{"compound": "GaIrSi", "space_group": "F-43m", "system": "wavelength: 532, thickness: 10", "method": "PBE", "CIE 1976 a,b chroma": 12, "solar absorptivity of a planar surface [%]": 32, "visible light transmittance of a 10 nm thick film [%]": 41, "spectral bandwidth of optical hyperbolicity [eV]": 0.00}
{"compound": "MgRhCd", "space_group": "I4mm", "method": "PBEsol", "electron-phonon resistivity at 300 K [μΩ·cm]": 8.6}
{"compound": "TiZr2Te", "space_group": "I-4", "method": "r²SCAN", "calculated band-gap energy [eV]": 0.00}
{"compound": "Al2In3CsTe8", "space_group": "C2/m", "system": "temperature: 300", "method": "r2SCAN+rVV10", "largest eigenvalue of κ_lat (r2SCAN, phonon BTE, T = 300 K) [W m-1 K-1]": 1.27, "r2SCAN-BTE orientationally averaged lattice thermal conductivity at 300 K in the isotopically pure limit [W m-1 K-1]": 0.66, "average frequency-normalised phonon broadening at 300 K from r2SCAN including dispersion interactions [%]": 4.8, "coherence fraction κ_C/(κ_P + κ_C) at 300 K in vdW-corrected r2SCAN [%]": 20, "four-phonon scattering rate of heat-carrying phonons normalized to their total rate at 300 K (Boltzmann equation, r2SCAN functional) [%]": 16, "Λ_50 at 300 K (phonon BTE, r2SCAN) [nm]": 4.0}